DFT results

Task: estimate the r2SCAN+rVV10 result for trigonal Mg3Ge2Te2 in P-3m1.
Answer: net spin moment 0.00 μB/atom

Task: estimate the r2SCAN+rVV10 result for monoclinic Mg2ZnTe3 in Cc.
Answer: net spin moment 0.00 μB/atom

Q: What does r2SCAN give for hexagonal EuBe3O4 in P-62c (remark: the magnetic order is undecided)?
A: The net spin moment is 0.88 μB/atom.

Task: estimate the r2SCAN result for rhombohedral KHf4Zr2N7 in R-3m.
Answer: net spin moment 0.00 μB/atom

Q: What does r2SCAN+rVV10 give for CdSnSbP in Cc?
A: The net spin moment is 0.00 μB/atom.

Q: What does r2SCAN give for tetragonal GeSi2Te4S2 in I-42d?
A: The net spin moment is 0.00 μB/atom.

Task: estimate the PBEsol result for PdPt3Hg4 in P4/mmm.
Answer: net spin moment 0.00 μB/atom

Q: What does r2SCAN give for MgNi2VW2O12 in P2/c?
A: The net spin moment is 0.00 μB/atom.